First-principles data

HSE06 hybrid DFT gives In4AlP3N2 (#8) (remark: doubtful: it includes the strain energy of another functional's geometry) a ΔE_mix vs. Imm2 In4AlP5 and Imm2 In4AlN5 of 117.0 meV per atom.